r²SCAN+D3(BJ)+SOC gives a neutral Zr-site vacancy in ZrPt2Se4Te2 [P3m1, no. 156] (supercell size: 36 atoms, reference: pure elements) (remark: doubtful: it includes the strain energy of another functional's geometry) a formation energy of 5.02 eV.